r²SCAN on HSE06 geometries predicts that a beryllium–hydrogen defect pair (Be_Al–H_i) in Al1 N1 (charge -1, spin 1/2, about Cs symmetry, nucleus: Al with 4 N at 1.90 to 1.92 Å and 1 H at 2.05 Å, 2.05 Å from the atom with the most spin) (remark: this charge is never the stable one; the isotropic part lacks core polarization) has an a_iso(²⁷Al) of -11.9 MHz and a ²⁷Al dipolar hyperfine coupling b (A∥ = a_iso + 2b) of 1.46 MHz. HSE06 hybrid DFT gives a chlorine–oxygen defect pair (Cl_O–O_i) in sapphire (Al2O3) (charge 0, spin 1/2, about C1 symmetry, nucleus: Al with 7 O at 1.87 to 2.18 Å, 1.95 Å from the atom with the most spin) (remark: this charge is never the stable one; the isotropic part lacks core polarization) an a_iso(²⁷Al) of -30.5 MHz and a ²⁷Al dipolar hyperfine coupling b (A∥ = a_iso + 2b) of -0.81 MHz.